Calculated properties

- atomic Cl adsorbed on bare Ru(10-10), coverage 1.09 per nm²: RPBE shortest Cl_ads–Ru_surf bond distance 2.43 Å